Calculated properties

Task: estimate the r²SCAN result for BaMgO2 (space group No. 152) (calculated at 600 K).
Answer: ω at 50% κph accumulation 46 1/cm and ω at 90% κph accumulation 309 1/cm

Q: What does r²SCAN give for CuFeCr4Se8 (space group No. 216)?
A: The average Cu vibrational frequency ωav is 130 1/cm, the average Fe vibrational frequency ωav is 195 1/cm, the average Cr vibrational frequency ωav is 218 1/cm and the average Se vibrational frequency ωav is 158 1/cm.

Q: What does r2SCAN+U give for Ag2FeInO4 (space group No. 164)?
A: The vib. free energy (50 K) is 54 meV atom⁻¹, the vib. free energy (100 K) is 51 meV atom⁻¹, the vib. free energy (200 K) is 37 meV atom⁻¹, the vib. free energy (298 K) is 15 meV atom⁻¹, the vib. free energy (600 K) is -90 meV atom⁻¹ and the vib. free energy (1000 K) is -287 meV atom⁻¹.

Q: What does r²SCAN give for Li4(BH4)(NH2)3 (space group I213) (remark: signs depend on the cell's orientation)?
A: The piezoelectric modulus e14 is -0.04 C m⁻².